{"compound": "La2RuPd3As4", "space_group": "P-4m2", "method": "r2SCAN meta-GGA", "avg. Bader vol. (La) [Å³]": 21.5, "avg. Bader vol. (Ru) [Å³]": 19.2, "avg. Bader vol. (Pd) [Å³]": 18.6, "avg. Bader vol. (As) [Å³]": 19.0}
{"compound": "Pd5Si", "space_group": "#63", "method": "r2SCAN meta-GGA", "avg. Bader vol. (Pd) [Å³]": 15.6, "avg. Bader vol. (Si) [Å³]": 9.7}
{"compound": "cobalt cyanamide", "space_group": "#194", "method": "r2SCAN meta-GGA", "avg. Bader vol. (Co) [Å³]": 9.2, "avg. Bader vol. (C) [Å³]": 6.0, "avg. Bader vol. (N) [Å³]": 12.8}
{"compound": "SnHf2La", "space_group": "#63", "method": "r2SCAN meta-GGA", "avg. Bader vol. (La) [Å³]": 27.1, "avg. Bader vol. (Hf) [Å³]": 21.2, "avg. Bader vol. (Sn) [Å³]": 38.8}